LDA predicts that K₂SI₃Br₃ [Fmm2] (remark: doubtful: the gap is so narrow that the bands may be inverted) has a hole conductivity effective mass (directional harmonic mean) of 0.636 mₑ.
PBEsol gives PrNi₅ [P6/mmm] (+0.8% equibiaxial strain in (0001)) (remark: doubtful: the cells may differ in a second way, such as a distortion that only some of them made, so their differences needn't come from the stated change) a density of states N(E) averaged over approximately EF ± 0.2 eV of 2.143 states/eV per atom.
r²SCAN gives Pt₈Al [I4/mmm] (-3% [001] uniaxial strain) a mean atomic volume of 15.0 Å^3/atom.
PET-OMat-S (machine-learned potential) gives Ta₂Nb₄As₃Bi₃ [Cm] (+1.5% equibiaxial strain in (100)) a total energy per atom referenced to zero strain of 6.151 meV per atom and an average in-plane stress (tensile positive) of 3.144 GPa.